| Crystal | System | Method | Remark | Kinetic energy of the fragment of 1 Al and 1 Cl along the normal (at 103.03 fs) [eV] |
|---|---|---|---|---|
| reconstructed amorphous Al2O3 with OH, then OH replaced by Cl at 5.4 per nm² | recoil ejection of AlCl from the surface, kick along the outward normal to the group fragment of 1 Al and 1 Cl as a whole with ligands that it shared with its neighbours, which has 3 Al-O and 1 Cl-Al bonds to the surface and whose Al lies 3.80 Å below the highest atom, 1.11 nm² cell at 0 K, one trajectory after a recoil of 28.84 eV | r²SCAN molecular dynamics | a learned potential made the glass | 8.46 |